compound	case	theory	remark	result
bare Co(0001)	tricarbonyl(trimethylenemethane)ruthenium adsorbed on a full inhibitor layer of ethanol (bound by EtOH → C2H5O* + ½ H2; 5.4 per nm²), less one molecule per cell,, 1.47 nm² cell	transition-state theory on r²SCAN+rVV10	not checked against measurements; the reference layer relaxed to a lower form; with estimated vibrations	lg(k_des/s⁻¹), molecular desorption, T = 150 °C 12.7
polar o-Hf0.5Zr0.5O2 with 6.25% of the cations replaced by Ge	(001) film at -3% biaxial strain, one quasi-random Hf15Zr15Ge2O64 cell, uniform polarization reversal through the tetragonal structure	r²SCAN+rVV10	-	mean anion displacement relative to the cations 0.570 angstrom; path-averaged dynamical charge of the anion -2.02 e
amorphous Al2SiO5	reaction Si-O + HF → Si-F + H-O of one molecule with one Si-O bond, at one 1.58 Å bond picked for a low transition state, with the attacked Si bonded to 4 O, and the leaving O to 1 Si and 1 Al at an angle of 142° to the bond	r²SCAN+rVV10	a learned potential made the glass; other bonds change too; the highest of 4 saddles; the H passes by way of another atom; the attacked bond doesn't fully break	ZPE of the transition state minus that of the free gas and the empty glass 0.10 eV
tetragonal (P42/nmc) Hf0.5Zr0.5O2 with Mg on 9.38% of the cation sites and compensating vacancies on 4.69% of the O sites	stress-free, one quasi-random Zr15Hf14Mg3O61 cell	HSE06 on r²SCAN+rVV10 geometries	not checked against measurements	highest occupied level relative to that of the polar Pca2_1 phase, aligned at the anions -0.14 eV; conduction band minimum relative to that of the polar Pca21 phase (aligned at the anions) 0.12 eV